Task: estimate the optB88-vdW result for Fe2Ni9Ge [P4/mmm] (remark: doubtful: it includes the strain energy of another functional's geometry).
Answer: formation energy -0.12 eV per atom

Task: estimate the GGA-PBEsol result for PtCrRuV [Pmmm].
Answer: formation energy -0.24 eV per atom

Task: estimate the HSE result for Na2CaSe2 [P-3m1] (remark: doubtful: it includes the strain energy of another functional's geometry).
Answer: formation energy -1.55 eV per atom

Task: estimate the PET-MAD-S 1.6 (machine-learned potential) result for Pb2AgLaMg [I-4m2].
Answer: formation energy -0.39 eV per atom

Task: estimate the SOGGA11 result for PbSnPd6Mg4 [C2/m] (remark: doubtful: it includes the strain energy of another functional's geometry).
Answer: formation energy -0.65 eV per atom

Task: estimate the r²SCAN result for Hf5TaNbC3 [P3m1].
Answer: formation energy -0.53 eV per atom

Task: estimate the HSE result for Cu3W [Immm].
Answer: formation energy 0.58 eV per atom

Task: estimate the PET-MAD-S 1.6 (machine-learned potential) result for Pd3TiTeSe7 [Cm] (remark: doubtful: it includes the strain energy of another functional's geometry).
Answer: formation energy -0.49 eV per atom